Calculated properties

r2SCAN on r2SCAN+rVV10 geometries predicts that a freestanding anatase-phase (I41/amd) TiO2 nanosheet with (101) faces and 6 cation layers (nothing adsorbed on either face) (remark: not checked against measurements; these methods wrongly put other TiO2 phases below rutile) has a relative energy with respect to the bulk rutile phase (P42/mnm) of 94.4 meV per cation and an E_bulk(parent crystal) − E_bulk(rutile, P42/mnm) of -42.5 meV per cation.